{"formula": "NiRu5", "sg": "Amm2", "case": "interstitial He", "xc": "r2SCAN meta-GGA", "net cell magnetic moment change ΔM for one added He atom [μ_B]": 0.00}